C (space group Fd-3m), Be on C's site, net spin 2 μB at charge 0 and 1 μB at charge -1 | hybrid DFT (HSE06) (remark: the spin is unsure; such energies were too low in their lab check) | Eem for electron capture at q = 0 (vertical, if radiative): 4.01 eV | optical ionization energy (vertical) for electron detrapping from charge -1: 4.50 eV | vertical emission energy for radiative hole capture at charge state -1: 0.79 eV | vertical valence-band-to-defect transition energy, initial charge 0: 1.28 eV
O-site vacancy in 2:1 In:Zn amorphous oxide (cation atomic ratio), mean over sites, Fermi level at the conduction band minimum, against ½O₂ | HISS (remark: a learned potential made the glass; not checked against measurements) | energy required to form the defect in charge state +2: 3.02 eV
CuAu-I ordered In₀.₅Ga₀.₅As, In vacancy, ordered alloy, lowest-energy configuration for each charge state | hybrid DFT (HSE06) (remark: not checked against measurements) | relaxation volume in charge state 0: -17.2 Å³ | formation energy sensitivity to equibiaxial tensile strain in the (001) plane for the defect with charge 0, ∂E_form/∂ε: 149 meV/% | min. dE_f/dε over orientations (uniaxial stress ∥ [100], tetragonal cell, tensile ε > 0, q = 0): 68 meV/% | max ∂E_form/∂ε for uniaxial stress along tetragonal [100], tension positive, maximum taken over orientations, charge state q = 0: 77 meV/%
rhodium aluminide (space group Pm3̄m, No. 221), B diffusing interstitially | PBEsol on rescaled r²SCAN geometries (remark: not checked against measurements) | migration energy for three-dimensional diffusion excluding zero-point energy: 0.58 eV | 3D diffusion barrier with r2SCAN zero-point correction: 0.55 eV